Simulation summary

r²SCAN predicts that a Cᵢ center in zinc-blende cadmium sulfide (space group F-43m) has a minimum C–S interatomic distance in charge state +4 of 1.71 angstrom, a minimum C–S interatomic distance in charge state +3 of 1.75 angstrom and a minimum C–S interatomic distance in charge state +1 of 1.60 angstrom.